With rev-vdW-DF2, we obtain for the conversion of adsorbed 1,3-cyclohexadiene into cyclo[CH2CHCHCHCHCH]* and H* on Rh(111) precovered with 6.0 Cl/nm² (1.01 nm² cell, chd: 1,3-cyclohexadiene) (remark: this method missed its lab check on clean surfaces' barriers; the layer rearranges into a higher form than its reference, and a lower one may exist; the clean surface's value is doubtful) an ETS(covered) − ETS(clean), both relative to the gas phase of 1.14 eV.
With RPBE//rev-vdW-DF2, we obtain for the reaction AlH3(N(CH3)3)* → AlH3* + N(CH3)3* on Al-terminated RuAl(100) precovered with 2.5 acac per nm² (1.61 nm² cell, acac: acetylacetonate) (remark: the barrier may be too high, as the path starts above the reactants' lowest state; the clean surface's cell may differ in width) an ETS(covered) − ETS(clean), both relative to the gas phase of 1.50 eV.
Calculations on the splitting of adsorbed Co(CH2CHCH2)(CO)3 into adsorbed Co(CH2CHCH)(CO)3 and one hydrogen adatom on Si-terminated CoSi2(111) with silicon predeposited at an areal density of 16.1 atoms/nm² (1.49 nm² cell) with RPBE//rev-vdW-DF2 (remark: the barrier may be too low, as DFT didn't follow the whole path; it binds differently on the clean surface) yield an ETS(covered) − ETS(clean), both relative to the gas phase of -0.43 eV.
Calculations on the reaction HCOOH* → HCOO* + H* on Ru(10-15) precovered with 1.8 acac per nm² (1.69 nm² cell, acac: acetylacetonate) with optB88-vdW//rev-vdW-DF2 (remark: the same calculation in rev-vdW-DF2 missed its lab check on clean surfaces' barriers; the barrier may be far too high, as the path may not begin at the reactant's lowest pose; the clean surface's value is doubtful; the clean surface's cell may differ in width) yield an ETS(covered) − ETS(clean), both relative to the gas phase of -0.18 eV.